DFT results

Formula	Symmetry	Method	Result
MgZrRh2(10-11) surface	P63/mmc	DFT-r2SCAN	surface energy per unit area 1.59 J m-2
CdGaON	Pca21	DFT-r2SCAN	shear modulus of elasticity 53 GPa; modulus of elasticity 143 GPa